With DFT-PBEsol, we obtain for Cs2La2ZnCdS6 (space group Amm2) (remark: doubtful) a direction-averaged hole mass mh (harmonic mean) of 0.833 m₀. Calculations on VWRhPd (space group Pmmm) with DFT (r2SCAN) yield a mean density of states in a window of roughly ±0.2 eV centred on EF of 0.583 states/eV per atom, an average Fermi velocity of 5.275 10⁵ m/s, a Voigt–Reuss–Hill shear modulus of 131.2 GPa, an isotropic Young's modulus in the Voigt–Reuss–Hill (VRH) scheme of 338.1 GPa, a ν_VRH of 0.289 and a polycrystalline P-wave velocity of 5.833 km/s. With DFT-PBEsol, we obtain for Na2Cs (space group P63/mmc) a lowest zone-center optical phonon frequency (negative if imaginary) of 24.10 cm^-1. With DFT-PBEsol, we obtain for Fe6Co4MnNi (space group C2/m) a bulk modulus K of 206 GPa. Calculations on RuSn2 (space group I4/mcm) with DFT-PBEsol yield a mean density of states in a window of roughly ±0.2 eV centred on EF of 0.656 states/eV per atom. With DFT-PBEsol, we obtain for ZrGe3Si2N8 (space group R-3m) (remark: without LO-TO splitting) a highest Γ-point phonon frequency of 874 cm^-1. With v2-sregTM, we obtain for Fe2Pd4CuPt (space group Cmmm) (at p = 16 GPa) a mean density of states in a window of roughly ±0.2 eV centred on EF of 0.581 states/eV per atom, a spin polarisation near the Fermi level of -37.47 % and a largest single-site spin moment (m_max) of 3.204 μ_B. Calculations on OsHBr6 (space group C2/m) with r2SCAN+SOC yield a calculated VBM–CBM gap of 0.51 eV. Calculations on Be2Hg4TeSe5 (space group Cm) (-3% biaxial strain parallel to (001)) with DFT-PBEsol yield an elastic strain energy of 15.31 meV atom⁻¹ and an average in-plane normal stress (+ tensile, − compressive) of -3.314 GPa. Calculations on Cs2NaInI4 (space group P2/m) with DFT-PBEsol yield a direction-averaged hole mass mh (harmonic mean) of 0.878 m₀, a Voigt–Reuss–Hill shear modulus of 5.54 GPa, an isotropic Young's modulus in the Voigt–Reuss–Hill (VRH) scheme of 14.60 GPa, a ν_VRH of 0.317 and a polycrystalline P-wave velocity of 2.224 km/s. With DFT (r2SCAN), we obtain for LaAu4Pd (space group F-43m) a formation enthalpy of -0.55 eV/atom. With r2SCAN+D3(BJ)-ATM, we obtain for Ca2NI (space group P63/mmc) (+1% biaxial strain parallel to (10-10)) a lowest zone-center optical phonon frequency (negative if imaginary) of 51.82 cm^-1, a relative permittivity εr (electronic contribution, averaged over directions) of 5.161 and an isotropically averaged refractive index n(λ → ∞) of 2.272. With PET-OMat-S (machine-learned potential), we obtain for CaBi (space group P63/mmc) (+0.8% biaxial strain in the (0001) plane) a lowest zone-center optical phonon frequency (negative if imaginary) of 55.03 cm^-1. Calculations on Bi4Te3S3 (space group Pmn21) with r2SCAN+D4 (remark: doubtful: it includes the strain energy of another functional's geometry) yield an E_mix (ref. Bi2S3 and Bi2Te3, both Pnma) of 54.09 meV atom⁻¹. With DFT-PBEsol, we obtain for WTi4C5 (space group I4/m) a bulk modulus K of 298 GPa. With DFT (r2SCAN), we obtain for MgBiS2I (space group C2/m) (remark: without LO-TO splitting) a highest Γ-point phonon frequency of 313 cm^-1.